Calculated properties

compound & symmetry & theory & result \\
\hline
Ge$_{2}$PtSr$_{2}$ & C2/m & r²SCAN & zz component of the Pt electric-field-gradient tensor in its principal axis system 36.6 ×10²¹ V/m²; asymmetry parameter of the electric field gradient at Pt 0.22 \\
NiPt$_{2}$Rh & Cmmm & r2SCAN+SOC & orbital magnetic moment of nickel with spins along the a axis 0.026 μB; orbital magnetic moment of rhodium with spins along the a axis 0.021 μB; μ$_{orb}$ of Ni (spins ∥ b) 0.039 μB; μ$_{orb}$ of Rh (spins ∥ b) 0.029 μB; μ$_{orb}$ of Pt (spins ∥ b) 0.044 μB \\
Co$_{3}$YZn$_{2}$ & P6/mmm & r2SCAN+SOC & μ$_{orb}$ of Y (spins ∥ c) -0.008 μB; μ$_{orb}$ of Zn (spins ∥ c) 0.001 μB; orbital magnetic moment of yttrium with spins along the a axis -0.015 μB; orbital magnetic moment of zinc with spins along the a axis -0.002 μB \\
AgAuHf$_{2}$ & P4mm & r²SCAN & zz component of the Au electric-field-gradient tensor in its principal axis system -18.7 ×10²¹ V/m²; asymmetry parameter of the electric field gradient at Au 0.00; Au NQCC (absolute value) 247 MHz; maximum gold nuclear quadrupole resonance (NQR) frequency 124 MHz \\